Compound & Symmetry & System & Theory & Mean density of states in a window of roughly ±0.2 eV centred on EF [states/eV per atom] \\
\hline
TaTi3Si2Ge2 & Pmmm & +4.5% uniaxial strain along [010] & optB88-vdW & 0.582 \\